monoclinic NaAg₃Al₂B₂S₈ [C2, #5] by MACE-MPA-0 (machine-learned potential) → bulk modulus 67 GPa
tetragonal Co₂Ni [I4/mmm, #139] by MEAM (force field) → bulk modulus 200 GPa
orthorhombic FeIrB [Fdd2, #43] by DFT-PBEsol → bulk modulus 230 GPa
hexagonal YScCTe [P6₃mc, #186] by PET-OMAD-S (machine-learned potential) → bulk modulus 95 GPa
rhombohedral ScIn₂CrO₆ [R3, #146] by PET-OMat-S (machine-learned potential) → bulk modulus 164 GPa
tetragonal ordered Cd₀.₇₅Zn₀.₂₅Te [I4̄2m, #121] by DFT (r2SCAN) → bulk modulus 43 GPa
trigonal ScAl₅N₆ [P31m, #157] by DFT-PBEsol → bulk modulus 189 GPa
KMg2Zn2Bi3 [R-3m] by PET-OMat-S (machine-learned potential) → bulk modulus 23 GPa
tetragonal Ba₃Ta₂O₇ [I4/mmm, #139] by hybrid DFT (HSE06) → bulk modulus 150 GPa
tetragonal Pt₂NiZn [I4/mmm, #139] by MACE-MPA-0 (machine-learned potential) → bulk modulus 196 GPa
hexagonal Sc₃RuGa₂Al₃ [P6̄2m, #189] by DFT-PBEsol → bulk modulus 106 GPa
orthorhombic cobalt phosphosulfide [Pca2₁, #29] by DFT (r2SCAN) → bulk modulus 159 GPa
orthorhombic PtCu₃ [Fmmm, #69] by DFT-PBEsol → bulk modulus 198 GPa
tetragonal Ta₈B₃P [P422, #89] by PET-MAD-S 1.6 (machine-learned potential) → bulk modulus 216 GPa
Co4PdNi [P-6m2] by DFT-PBEsol → bulk modulus 230 GPa
Mn2PtAg [F222] by DFT-PBEsol → bulk modulus 144 GPa
Pd8AuIn2 [Immm] by PET-OMat-S (machine-learned potential) → bulk modulus 116 GPa
monoclinic Zr₂NbTe₆ [C2/m, #12] by rVV10 → bulk modulus 30 GPa
orthorhombic CaAg₂SiSe₄ [I222, #23] by DFT-PBEsol → bulk modulus 44 GPa
rhombohedral RbNaTlBi [R3m, #160] by MACE-MPA-0 (machine-learned potential) → bulk modulus 10 GPa
monoclinic BaZn₂SiGeO₇ [P2₁/m, #11] by MACE-MPA-0 (machine-learned potential) → bulk modulus 84 GPa
rhombohedral Ga₄Al₂PAs₅ [R3, #146] by PET-OMat-S (machine-learned potential) → bulk modulus 63 GPa
trigonal Cs₃F₂Cl [P3̄m1, #164] by SevenNet-l3i5 (machine-learned potential) → bulk modulus 14 GPa
Hg3STe2 [Cmc21] by Stillinger-Weber (force field) → bulk modulus 48 GPa
monoclinic Zn₄STeSe₂ [Pm, #6] by Stillinger-Weber (force field) → bulk modulus 80 GPa
Y4SiPSe2 [P2/m] by DFT (r2SCAN) → bulk modulus 79 GPa
monoclinic BaIrCu [C2/m, #12] by PET-OMat-S (machine-learned potential) → bulk modulus 57 GPa
rhombohedral Hf₂ZrN₂ [R3m, #160] by DFT-PBEsol → bulk modulus 201 GPa
hexagonal Zr₃Ti₃GaSb₂ [P6̄2m, #189] by SevenNet-0 (machine-learned potential) → bulk modulus 107 GPa
hexagonal SrPd₂In [P6₃/mmc, #194] by DFT-PBEsol → bulk modulus 49 GPa
monoclinic Sr₆AsP₂At₃ [C2/m, #12] by PET-MAD-S 1.6 (machine-learned potential) → bulk modulus 26 GPa
orthorhombic Sr₂Ni₄Mg₃Zn₃ [Cmmm, #65] by DFT (r2SCAN) → bulk modulus 68 GPa